DFT results

| compound | symmetry | functional | remark | lowest carrier injection barrier from GaAs calculated with the HSE06 hybrid functional [eV] | E_v(GaAs) − E_v (HSE06, lowest-energy facet) [eV] |
|---|---|---|---|---|---|
| Ca3MoO6(11-20) surface | R-3 | band alignment (HSE06, as a correction to r²SCAN+rVV10) | from the mean of two faces 0.7 eV apart; about 0.6 eV less on a face of like energy | 0.89 | 0.89 |